Computed values

intermetallic PtCu$_4$ [I4/mmm] | HSE12s | computed VBM–CBM gap: 0.00 eV
intermetallic Nb$_2$CrFe$_3$ [P6$_3$/mmc] | PBEsol+DMFT | largest screened d-shell local moment in the paramagnetic phase: 0.484 μB | instantaneous d-shell moment (maximum over sites): 2.017 μB | quasi-particle mass in units of the bare band mass: 1.473
calcium ruthenium oxide (CaRuO$_4$) [I4$_1$], neutral O$_{i}$ center, 24-atom supercell, elemental reference states | r2SCAN meta-GGA | E$_{form}$: 0.83 eV
Cs$_4$Ag$_2$PBi [Amm2], neutral V$_{Ag}$ center, 32-atom supercell, elemental reference states | PET-MAD-S 1.6 (machine-learned potential) | E$_{form}$: 1.05 eV
Ir2Rh9Pt [P4/mmm] | HSE06 hybrid DFT | D(E) averaged from about 0.4 eV below to about 0.4 eV above E$_F$: 0.915 states/eV per atom
Hf2TiSSe5 [P3m1], Br substituting for S, 1 in 4 | r²SCAN+D3(BJ)-ATM+SOC (remark: doubtful: it includes the strain energy of another functional's geometry) | ΔE$_{sub}$: 0.51 eV
lanthanum platinum germanide (LaPt$_2$Ge) [Pnma] | PET-OMat-S (machine-learned potential) | ΔH$_f$: -1.00 eV/atom
copper iridium sulfide (CuIrS$_2$) [P2$_1$/m], neutral Ir$_{S}$ center (site 2 of 2), 32-atom simulation cell | HSE06 hybrid DFT (remark: doubtful) | computed largest gap near E$_F$: 1.165 eV
Sc4RuZnGa2 [R-3m], (10-10) surface, 5.3 Å film | PBEsol+DMFT | largest screened d-shell local moment in the paramagnetic phase: 0.098 μB | instantaneous d-shell moment (maximum over sites): 1.500 μB | quasi-particle mass in units of the bare band mass: 1.020
lithium barium antimonide (LiBaSb) [P6$_3$/mmc], Zn$_{Li}$ center, site fraction 1/8 | DFT (PBEsol) | ΔE$_{sub}$: 1.08 eV
VRu2Zn [Immm] | r2SCAN meta-GGA | bulk elastic modulus: 250 GPa
Pb3TeO4I2 [Amm2], (010) surface, 5.7 Å film | HSE06 hybrid DFT | computed VBM–CBM gap: 2.93 eV